{"compound": "Hf2ZrTiO8", "space_group": "Pmm2, orthorhombic", "method": "SevenNet-l3i5 (machine-learned potential)", "formation energy [eV per atom]": -3.27}